Computed values

Si2H6 adsorbed on Si-terminated NbSi2(10-12) precovered with 3.9 N(CH3)2 per nm², 1.53 nm² cell; r2SCAN+rVV10//rev-vdW-DF2 (remark: the same calculation in rev-vdW-DF2 missed its lab check on clean surfaces; the layer rearranges into a higher form than its reference, and a lower one may exist; an adsorbed state may be short-lived; it may split as it lands); change in adsorption energy relative to the clean surface (positive = weaker binding): 0.60 eV
monoclinic HfO2 [P21/c], Zr on Hf's site next to interstitial F, charge -1; DFT (r2SCAN) (remark: such values missed their lab check, which had only other elements); initial-state chemical shift of the hafnium 4f binding energy for one atom 2.8 Å from the centre of the defect, referenced to the perfect lattice: -0.02 eV; initial-state chemical shift of the hafnium 4f binding energy for one atom 3.2 Å from the centre of the defect, referenced to the perfect lattice: -0.13 eV; initial-state chemical shift of the hafnium 4f binding energy for one atom 3.6 Å from the centre of the defect, referenced to the perfect lattice: -0.27 eV; initial-state chemical shift of the hafnium 4f binding energy for one atom 5.4 Å from the centre of the defect, referenced to the perfect lattice: -0.28 eV